DFT results

When cubic SrTiO₃ (Pm-3m) containing 6.2×10²⁰ cm⁻³ substitutional Hf on Ti sites (3.7% site fraction) (periodic array of neutral dopants, at the undoped r2SCAN lattice, no spin-orbit coupling) is calculated with r2SCAN (remark: the same calculation in HSE06 missed its lab check; forms that distort the whole host were lower), the calculated ΔE_g on doping (host-like band edges) is 0.034 eV. We ran PBEsol on the band of the symmetric Si-O stretch of OH bonded to Si (2 modes per cell) at the reacting site before the step O-H* + HfCl4 → O-HfCl3* + HCl on α-quartz SiO₂(0001) covered with geminal silanols at a density of 9.7 nm⁻² (1.4 nm² cell) and found that its average length of the stretching bonds is 1.644 Å.